Substitutional Pb on the Sb site in ordered SrPd2P1.5Sb0.5 [P-4m2] (1 in every 4 substituted) was studied in PET-OMAD-S (machine-learned potential), where its ΔE_sub equals 0.7 eV.